| formula | symmetry | system | theory | min. optical phonon freq. at Γ (imag. as negative) [1/cm] |
|---|---|---|---|---|
| orthorhombic B5N3PAs | Imm2 | under +1.5% shear between [001] and [100] | PBEsol | 163.7 |